Simulation summary

| Crystal | Symmetry | Case | Functional | Nearest-neighbour Zn–B distance, charge state 0 [Å] |
|---|---|---|---|---|
| cubic BAs | F-43m | interstitial Zn | HSE06 | 2.12 |